Within ωB97M-V//ωB97X-D3(BJ), bond cleavage in gaseous ZrHCl₃⁻ yielding ZrHCl₂⁻ and a neutral Cl atom (remark: not checked against measurements; a ground state's spin is unsure) is found to have a 0 K dissociation energy of 5.30 eV.

Ti2P in P-62m (r2SCAN structure) was studied in r2SCAN, where its ρλ along the a axis at constant λ equals 19.7 ×10⁻¹⁶ Ω m², its ρ₀λ product along c (constant mean free path approximation) equals 22.4 ×10⁻¹⁶ Ω m² and its ρλ (constant λ, from direction-averaged σ) equals 20.5 ×10⁻¹⁶ Ω m².

Within r2SCAN, a Ga atom (with a share of the trapped electrons; neighbours O at 1.85, 1.88 and 1.90 Å; nearest metal In at 2.55 Å; 1.7 Å from the defect) at an O vacancy (charge 0; the missing O was bonded to 1 In, 1 Ga and 2 Zn; nearest metals Ga at 1.7 Å, In at 1.9 Å, Zn at 2.4 Å, Zn at 2.9 Å and Zn at 2.9 Å) in a-InGaZnO (In:Ga:Zn = 3:1:2) (remark: such values missed their lab check; a learned potential made the glass; includes a lasting rearrangement of the glass) is found to have a ⁷¹Ga C_Q of -15.1 MHz and an EFG asymmetry parameter η of 0.75.

A surface O atom (bonded to H and 2 Al, and to Hf of the adsorbate; donating 2 H bonds to O; level with the adsorbate-free surface's top heavy atom; one of 3 alike) beside intact adsorbed Hf(OMe)4 on hydroxylated α-Al₂O₃(0001) surface with 15.3 bridging OH groups per nm² (surface concentration Γ = 0.73 nm⁻²) was studied in r2SCAN+rVV10, where its oxygen–hydrogen bond length equals 0.98 angstrom, its smallest bonded O–Al distance equals 1.85 angstrom, its longest O–Al bond equals 1.99 angstrom, its distance from surface O to the bonded Hf atom of the adsorbate equals 2.38 angstrom and its minimum d(H···A) for hydrogen bonds donated to O equals 2.05 angstrom.

Within harmonic transition-state theory on RPBE//rev-vdW-DF2, the reaction Al(N(CH3)2)(C2H5)2* → Al(N(CH3)2)(C2H5)* + C2H5* on Al-terminated Al3Ti(110) (remark: the saddle is mainly another motion than the bond's breaking) is found to have a log10 k_f(200 °C) in s⁻¹ of 9.3, a log10 k_f(300 °C) in s⁻¹ of 9.7, a log10 k_f(400 °C) in s⁻¹ of 10.0, a log₁₀(k_−1/s⁻¹), reverse step, per site with θ = 1 for each reacting adsorbate, T = 300 °C of 5.9 and a log10 of the reactive sticking coefficient at 300 °C of -6.2.

Within harmonic transition-state theory on r2SCAN+rVV10//rev-vdW-DF2, chain-C6(ad) → 2 CCC(ad) on molybdenum (110) (chain-C6: a chain of bare carbon atoms) (remark: the same calculation in rev-vdW-DF2 missed its lab check on barriers) is found to have a log10 k_f(200 °C) in s⁻¹ of -1.4, a log10 k_f(300 °C) in s⁻¹ of 1.2, a log10 k_f(400 °C) in s⁻¹ of 3.1 and a log₁₀(k_−1/s⁻¹), reverse step, per site with θ = 1 for each reacting adsorbate, T = 300 °C of -0.4.

Within rev-vdW-DF2, Co(CH2CHCH2)(CO)3 adsorbed on Co/Si-terminated CoSi(100) precovered with 3.8 CO per nm² (1.56 nm² cell) is found to have a net adsorbate charge (Bader partitioning of the electron density) of -1.13 e, a change in work function due to adsorption of -0.17 eV and a highest harmonic wavenumber of the adsorbate of 3124 1/cm.

Within optB88-vdW//rev-vdW-DF2, the reaction Me-amd* + HI* → HMe-amd* + I* on Ru(0001) (HMe-amd: N,N'-dimethylacetamidine, Me-amd: N,N'-dimethylacetamidinate) (remark: not checked against measurements) is found to have a reaction energy with each species adsorbed separately of -1.97 eV.

an O vacancy near the interface of amorphous Al2O3 on amorphous InGa3Zn2O8 (1.3 Å into the amorphous Al2O3 from interface 2, total charge 0, reaction: the O vacancy + H2 → 2 H on its cations) was studied in HSE06 + transition-state theory with a kT/h prefactor (remark: one path at one site in one model; not checked against measurements), where its log10 of the ZPE-corrected forward rate constant in s⁻¹ at 125 °C equals 10.2, its log10 of the ZPE-corrected forward rate constant in s⁻¹ at 400 °C equals 11.6, its log10 k_−1 (k_−1 in s⁻¹, reverse step, ZPE-corrected) at 125 °C equals -7.1 and its log10 k_−1 (k_−1 in s⁻¹, reverse step, ZPE-corrected) at 400 °C equals 1.3.

a C dangling bond (backed by three Si) near the interface of SiO2 on the polar faces of 4H-SiC (0.8 Å into the 4H-SiC from interface 2, the C face, (000-1), of 4H-SiC against SiO2, total charge 0, reaction: C-H + H2O → C-OH + H2) was studied in HSE06 (remark: one path at one site in one model; an end point may not be fully relaxed; more than one step, with one saddle converged; not checked against measurements), where its energy of the activated complex (ref. charge-neutral passivated site alone and free H₂O) equals 5.46 eV.

The La_Hf defect in baddeleyite-type HfO₂ (energetically preferred configuration in each charge state) was studied in HSE06 (remark: the supercell may bias an open shell's anisotropy; not checked against measurements), where its minimum principal component of the elastic dipole tensor for q = 0 (positive = expansive) equals 14.4 eV, its P_2 (q = 0), elastic dipole tensor eigenvalue with P_1 ≤ P_2 ≤ P_3 (positive for expansion) equals 18.7 eV and its highest principal component of the elastic dipole tensor, P_max (charge state 0, positive for expansion of the host) equals 26.1 eV.

2H-WS₂ (P63/mmc) substitutionally doped with phosphorus to 3.7×10²⁰ cm⁻³ (1% of the sulfur sites) (charge-neutral periodic doped supercell of the layered bulk, at the pristine r2SCAN+rVV10 lattice parameters) was studied in r2SCAN on r2SCAN+rVV10 geometries (remark: the same calculation in HSE06 missed its lab check), where its change in conductivity effective mass on including SOC (pristine host, rigid-band model, same hole density) equals 0.0 %.

A C atom (in a molecule with no bond to the surface; bonded to 2 H, O and C; C-O 1.44 Å, C-C 1.51 Å) of intact adsorbed (3-aminopropyl)triethoxysilane on amorphous SiO₂ with 4.1 OH groups/nm² (surface concentration Γ = 0.69 nm⁻²) was studied in r2SCAN+rVV10 (remark: one small patch, and a learned potential made the glass; the surface is metastable, as it has a lower form), where its carbon–hydrogen bond length equals 1.09 angstrom and its z − z(top heavy atom of the adsorbate-free surface) equals -0.6 angstrom.

the SiCl overlayer on C54 TiSi₂(131) (mixed Si/Ti termination, a < b < c) (lateral cell area: 1.11 nm²) was studied in rev-vdW-DF2 (remark: at best metastable in rev-vdW-DF2), where its work function of the adsorbate-covered surface at 0.9 per nm² equals 4.71 eV, its layer-averaged Bader charge of the adsorbates at a surface density of 0.9 nm⁻² equals -0.42 e, its work function of the adsorbate-covered surface at 10.9 per nm² equals 5.55 eV and its layer-averaged Bader charge of the adsorbates at a surface density of 10.9 nm⁻² equals -0.15 e.

the gas-phase dissociative electron attachment e⁻ + ZrCl3(NHtBu) → ZrCl2(NHtBu)⁻ + Cl was studied in B2GP-PLYP-D3(BJ)//ωB97X-D3(BJ) (remark: not checked against measurements), where its thermodynamic threshold (T = 0 K) equals 4.26 eV.

Within r2SCAN+rVV10, the reaction Si-CH3 + HCl → Si-Cl + CH4 of one molecule with one Si-CH3 bond in p-OSG (SiCOH) with 2 CH3 per 3 Si (cell composition Si₂₇C₁₈O₄₅H₅₄) (at one 1.84 Å bond picked for a low transition state, with the attacked Si bonded to O at 1.61, O at 1.63, O at 1.63 and C at 1.84 Å, and the leaving C to 3 H and 1 Si at angles of 111°, 111° and 112° to the bond, before the molecule comes) (remark: the glass is a bond-switching model) is found to have a Bader atomic charge Q of the attacked silicon centre of 3.16 e and a Bader charge of the leaving carbon of -0.78 e.